Computed values

The (10-11) surface of Hf2VIr3 (space group R-3m) was studied in r2SCAN, where its surface energy equals 2.6 J/m².

an Au2 Os1 Ti2(110) slab (space group I4/mmm) was studied in r2SCAN+rVV10, where its surface energy equals 1.8 J/m².

an ordered Ba0.5Sr0.5Pt(001) slab (space group Pmmn) was studied in r2SCAN+rVV10, where its surface energy equals 0.5 J/m².

a Ge3 Ni1 Tm1(131) slab (space group Cmmm) (non-spin-polarized) was studied in r2SCAN, where its surface energy equals 1.1 J/m².